First-principles data

| Crystal | Space group | Functional | Exfoliation energy without relaxing the layer [meV/Å²] | Layer spacing in the crystal [Å] | Shortest contact between layers [Å] |
|---|---|---|---|---|---|
| monoclinic Au2SbF8 | C2/m, monoclinic | r2SCAN+rVV10 | 31.1 | 3.60 | 2.68 |